Calculated properties

## Ca6SnPbNF (F-43m, No. 216)
PBEsol+D3(BJ)+SOC results
remark: doubtful: it includes the strain energy of another functional's geometry
mixing energy relative to Ca6Pb2NF and Ca6Sn2NF in the Fm-3m structure: 0.270 meV/atom